Calculated properties

| Crystal | System | Functional | Remark | Length of the shortest adsorbate-to-surface As-Ti bond [Å] | Largest change in d(As–H) from the free to the adsorbed molecule [Å] |
|---|---|---|---|---|---|
| AsH3 adsorbed on bare TiN(100) | coverage 0.86 per nm², intact | r2SCAN+rVV10 | the program warned about an electronic state | 2.76 | -0.003 |